HSE12 gives monoclinic Al4NiTi in P2/c, No. 13 (remark: doubtful: it includes the strain energy of another functional's geometry) an energy relative to the F222 ordering of -64.53 meV per atom.